[hybrid DFT (HSE06)] S2 W1, sheet: theoretical widest gap near the Fermi level = 2.401 eV, theoretical gap between filled and empty levels = 2.401 eV
[rVV10] Ge1 Si11 (space group No. 25), As_{Si} (site 2 of 7), 1-in-22 replacement: theoretical widest gap near the Fermi level = 0.451 eV, theoretical gap between filled and empty levels = 0.000 eV